When C trapped at a vacancy of O in RuO2 (P42/mnm) (C next to 3 Ru) is calculated with r2SCAN (remark: not checked against measurements; run without spin, though r2SCAN would give the crystal moments), the interstitial C–vacancy binding energy without zero-point correction (positive = attractive) is 2.62 eV and the interstitial C–vacancy binding energy including zero-point energy (positive = attractive) is 2.68 eV.